Computed values

According to r2SCAN meta-GGA, BeCuGaSe3 [Cc] (+1% biaxial strain in the (001) plane) (remark: doubtful) has an orientationally averaged effective hole mass (harmonic average) of 0.446 m_0.